With r2SCAN, we obtain for Na2Si2S5 [Cmcm] an average net Bader charge per Na atom of 0.88 e, an average net Bader charge per Si atom of 2.70 e and an average net Bader charge per S atom of -1.43 e.
Calculations on Ba4ZnIn [No. 123] with r2SCAN+rVV10 yield a bare Drude plasma energy of 2.75 eV, a smallest eigenvalue of the unscreened plasma frequency tensor of 1.24 eV, a lowest plasmon frequency of 8.18 eV, a plasmonic FOM (−Re ε/Im ε) at 633 nm of 0.47, an absorptance averaged over the solar spectrum in the opaque limit of 44 % and a luminous transmittance T_lum for a 10 nm thin film of 46 %.
With r2SCAN, we obtain for Sr2LaTaN4 [Pmn21] an electron band mass of 1.00 m_0.
Calculations on Ag2BiF6 [No. 31] with r2SCAN yield an enthalpy of formation of -1.8 eV/atom.
With r2SCAN+U, we obtain for FeSnF6 [No. 12] a mh* along b of 26 m_0 and an out-of-plane hole effective mass (⊥ ab) of 27 m_0.
With r2SCAN+U, we obtain for Mg6CoO8 [No. 225] a largest spin magnetic moment in an atom-centered sphere of 1.05 μB.
With r2SCAN, we obtain for Sr6La3Cu3Ti3O20 [No. 8] an average volume per atom of 13 Å³ per atom.
With r2SCAN, we obtain for Ra2PoO4 [No. 139] an enthalpy of formation of -2.1 eV/atom.
Calculations on Cu2PdBr8 [No. 12] with r2SCAN+U+rVV10 yield an enthalpy of formation of -0.3 eV/atom.
Calculations on MgTi2NiIr2Al2 [No. 115] with r2SCAN yield an average volume per atom of 14 Å³ per atom.
With r2SCAN, we obtain for YAgAl [No. 62] an enthalpy of formation of -0.5 eV/atom.
Calculations on Ti3TaIr12 [No. 123] with r2SCAN yield an enthalpy of formation of -0.8 eV/atom.